LAK on r2SCAN geometries gives an O atom (bonded to 1 In and 2 Ga; 2.53 Å from the defect) at an O vacancy (charge +2; the missing O was bonded to 2 Ga and 1 Zn; nearest metals Ga at 2.5 Å, Ga at 2.9 Å, Zn at 3.0 Å, Ga at 3.6 Å and In at 3.8 Å) in amorphous InGaZnO4 of low density (4.75 g/cm³) (remark: such values missed their lab check; a learned potential made the glass) a quadrupole coupling C_Q of ¹⁷O of 5.09 MHz.